First-principles data

Crystal	Space group	Theory	Remark	Mixing energy relative to Ca2PdAu and Ca2CuAu in the P4/mmm structure [meV atom⁻¹]
Au3PdCu2Ca6	Cmmm	SCAN	doubtful: it includes the strain energy of another functional's geometry	-2.062